PBE gives orthorhombic CoTe3Zn2 in Imm2 a formation energy of -0.21 eV/atom.
PBEsol gives D0a Ni3Ta (-1.2% strain applied along the [001] axis) a density of states within about 0.2 eV of the Fermi level of 0.611 states/eV per atom, an energy relative to the unstrained cell of 1.613 meV/atom and a uniaxial stress, positive in tension of -3.493 GPa.
LDA predicts that tetragonal N2VZr in P4/mmm has a density of states within about 0.2 eV of the Fermi level of 0.767 states/eV per atom and a mean Fermi velocity of 4.367 10⁵ m/s.
GLLB-SC predicts that trigonal Al2InSb3 in P3m1 (+1% strain along the [0001] axis, no transverse cell relaxation) has a calculated smallest direct gap of 1.344 eV.
r²SCAN+D3(BJ)-ATM gives ScGaGeSiO7 in P1 (-3% biaxial strain in the (001) plane) a hole mass (harmonic mean over directions) of 1.531 m_e.
LDA predicts that GeBiGa3Te7 in P3m1 (+1.5% biaxial strain in the (0001) plane) (remark: doubtful: the average over energy may be far from the value at the Fermi level itself, and can even change the other way) has a density of states within about 0.4 eV of the Fermi level of 0.380 states/eV per atom.
PBE+D3(BJ) predicts that ScAsSe2Te in R3m has a lowest optical phonon at the zone centre (negative if imaginary) of 56.68 cm⁻¹.
revTPSS predicts that cubic palladium diselenide has a density of states within about 0.4 eV of the Fermi level of 0.571 states/eV per atom.
HSE06@PBE gives orthorhombic dicalcium silicide in Pnma (-1% strain applied along the [010] axis) a calculated band gap of 0.75 eV. Measurements on unstrained Ca2Si (Pnma) find a band gap of 0.9 eV (298 K, from conductivity slope or optical absorption edge, not stated which).
PBEsol gives CdZnSSe in Pmc21 (+1.2% uniaxial strain along [010]) (remark: doubtful) a static dielectric constant of 10.2.
PBEsol predicts that 15R-SiC in R3m (-1.2% biaxial strain in the (0001) plane) has a hole mass (harmonic mean over directions) of 0.723 m_e, an energy relative to the unstrained cell of 5.763 meV/atom and a mean in-plane stress, positive in tension of -7.525 GPa. In the lab, unstrained SiC (α, hexagonal, P63mc) shows a hole mass of 1 m_e.
PBEsol predicts that orthorhombic GeSi11 in Pmm2 has a lowest optical phonon at the zone centre (negative if imaginary) of 89.65 cm⁻¹.
PBEsol predicts that monoclinic ordered In0.25Ga0.25Al0.5As0.75Sb0.25 in P2_1 (pressurized to 4.5 GPa) has a lattice constant a of 5.769 Å, a lattice constant b of 5.758 Å, a lattice constant c of 11.53 Å, a density of 5.075 g/cm³, a mean distance to the nearest neighbour of 2.452 Å and a shortest distance from Al to its first shell of neighbours of 2.404 Å.
vdW-DF-cx predicts that hexagonal Co2IP in P-6m2 has a density of states within about 0.2 eV of the Fermi level of 0.817 states/eV per atom and a mean Fermi velocity of 2.906 10⁵ m/s.
r²SCAN gives orthorhombic BiO6Sr2Ta in Pmm2 (pressurized to 4 GPa) (remark: doubtful) an electron effective mass of 1.34 m_e.
PBE gives ZrTiN2 in R-3m (+2% biaxial strain in the (0001) plane, other dimensions held) a density of states within about 0.2 eV of the Fermi level of 0.402 states/eV per atom.
PET-OMat-S (machine-learned potential) predicts that MgZnO2 in P3m1 (+2% biaxial strain in the (0001) plane) has a lowest optical phonon at the zone centre (negative if imaginary) of 138.2 cm⁻¹.
r²SCAN predicts that monoclinic ordered Hf0.5Ti0.5N in C2/m (+2.4% equibiaxial strain in (001), other strain components zero) has a density of states within about 0.2 eV of the Fermi level of 0.421 states/eV per atom, an energy relative to the unstrained cell of 23.75 meV/atom and a mean in-plane stress, positive in tension of 14.33 GPa.
LDA gives InScAl2Se6 in Cm (remark: doubtful) a hole mass (harmonic mean over directions) of 0.813 m_e.
PBEsol gives hexagonal BaTaTe3 in P6_3/mmc (pressurized to 1.5 GPa) a density of states within about 0.2 eV of the Fermi level of 0.427 states/eV per atom.
PBE gives monoclinic Cu3Ni3Sn2 in Pm (-3% strain applied along the [100] axis) a volume of 13.6 Å³/atom.
r²SCAN+rVV10 predicts that rhombohedral EuMnO2 in R-3m (remark: not the ground state; doubtful) has a density of states within about 0.2 eV of the Fermi level of 0.606 states/eV per atom and a spin polarisation near the Fermi level of 65.69 %.
LDA gives monoclinic FeSTe in P2_1/c (-1% strain applied along the [010] axis) (remark: doubtful) a density of states within about 0.4 eV of the Fermi level of 0.577 states/eV per atom.
PBEsol predicts that PbSn in R-3m (-3% biaxial strain in the (10-10) plane) has a density of states within about 0.2 eV of the Fermi level of 0.509 states/eV per atom, a mean Fermi velocity of 13.68 10⁵ m/s and a mean in-plane stress, positive in tension of -1.046 GPa.